Q: What does r2SCAN give for a Ga atom (bonded to 6 O; to 5 O without the defect; 3.61 Å from the defect) at an O vacancy (charge 0; the missing O was bonded to 3 In and 1 Zn; nearest metals In at 1.5 Å, In at 2.0 Å, In at 2.4 Å, Zn at 2.5 Å and Zn at 3.1 Å) in amorphous form of InGaZnO4 (remark: such values missed their lab check; a learned potential made the glass)?
A: The C_Q (e²qQ/h) of ⁷¹Ga is -23.1 MHz and the asymmetry parameter of the nuclear quadrupole interaction is 0.03.

Q: What does r²SCAN+rVV10//rev-vdW-DF2 give for the reaction cyclo[CH2CH2CH2CH2CH2CH2CHCH]* → cyclo[CH2CH2CH2CHCH2CH2CHCH]* + H* on Si-terminated IrSi(011) (axes b < a < c) (remark: not checked against measurements)?
A: The energy change of the surface reaction, each species adsorbed on its own is -0.46 eV.

Q: What does RPBE on rescaled rev-vdW-DF2 geometries give for a single substitutional Ga impurity in the surface plane of W(100) (remark: the same calculation in rev-vdW-DF2 missed its lab check on pure metals)?
A: The substitution energy of Ga for W (Ga referenced to gas-phase GaH3 minus 3/2 H2, W to solid W) is -2.52 eV and the segregation energy relative to the equivalent site 4.6 Å below the surface (negative if this site is favored) is -2.48 eV.

Task: estimate the detailed balance with unit sticking on RPBE//rev-vdW-DF2 result for C2H2 adsorbed on Ru(10-11) (remark: the same calculation in rev-vdW-DF2 missed its lab check on binding energies).
Answer: desorption rate constant at 200 °C, log10(k/s⁻¹) -10.7, desorption rate constant at 300 °C, log10(k/s⁻¹) -5.9 and desorption rate constant at 400 °C, log10(k/s⁻¹) -2.6

Task: estimate the r²SCAN+rVV10//rev-vdW-DF2 result for the reaction Rh(acac)3* + H* → Rh(acac)2* + Hacac* on Rh(211) (Hacac: acetylacetone (enol), acac: acetylacetonate) (remark: this method puts whole depositions too far uphill; the slab's lower magnetic state isn't used).
Answer: energy change of the surface reaction, each species adsorbed on its own -2.25 eV

Task: estimate the RPBE ΔSCF on r²SCAN+rVV10 geometries result for an O atom (bonded to Ta of the surface; one of 2 alike) of reacted O2 (split into 2 × O (on Ta)) on clean, distorted cubic TaN(100) surface (coverage 0.65 per nm²) (remark: not checked against measurements; the thin slab distorts; the surface is metastable, as it has a lower form; the slab is probably too thin, so it may be 0.4 eV off; other products may be lower).
Answer: ΔBE(O 1s) vs. O bonded to 2 H in gas-phase H2O, after adding the work function Φ of the adsorbate-free surface -6.71 eV

Q: What does rev-vdW-DF2 give for Hf(N(CH3)2)2Cp adsorbed on Si-terminated HfSi(210) (axes b < c < a)?
A: The adsorbate net charge from Bader charge analysis is 0.04 e, the work function change upon adsorption at one adsorbate per 2.14 nm² is -0.72 eV and the highest-frequency harmonic mode of the adsorbate is 3156 cm^-1.

Task: estimate the a collision-limit estimate on PBE0-D3(BJ) result for the gas-phase reaction RuCl → Ru + Cl (remark: not checked against measurements; spin-orbit coupling is treated only roughly).
Answer: upper-bound log10 k(p→∞) at 200 °C, with k in s⁻¹ -23.1, upper-bound log10 k(p→∞) at 300 °C, with k in s⁻¹ -16.4 and upper-bound log10 k(p→∞) at 400 °C, with k in s⁻¹ -11.8